Mn2FeSbO6 in R3, transition: Curie by r²SCAN+U fit to orders, Monte Carlo -> TC from Jij fitted to energies of spin configurations 273 K
K₃Cr₄F₁₂ in R3̄, transition: Curie by r²SCAN+U+rVV10 fit to orders, Monte Carlo -> TC from Jij fitted to energies of spin configurations 180 K